Simulation summary

Calculations on Ti3Ta2Co2 [C2/m] with DFT (r2SCAN) yield a magnitude of the spin contribution to the cobalt magnetic moment in the presence of SOC of 0.55 Bohr magnetons and a total ms (with SOC) of 0.54 μB per formula unit. Calculations on NpNTe [P4/nmm] with r2SCAN+rVV10 yield a magnitude of the spin contribution to the neptunium magnetic moment in the presence of SOC of 2.14 Bohr magnetons and a magnitude of the spin contribution to the nitrogen magnetic moment in the presence of SOC of 0.19 Bohr magnetons. With r2SCAN+rVV10, we obtain for MgNpCl6 [R-3] a magnitude of the spin contribution to the neptunium magnetic moment in the presence of SOC of 2.72 Bohr magnetons and a total ms (with SOC) of 2.87 μB per formula unit. With DFT (r2SCAN), we obtain for TaCoNiZn [F-43m] a magnitude of the spin contribution to the cobalt magnetic moment in the presence of SOC of 1.42 Bohr magnetons, a magnitude of the spin contribution to the nickel magnetic moment in the presence of SOC of 0.58 Bohr magnetons and a total ms (with SOC) of 1.97 μB per formula unit.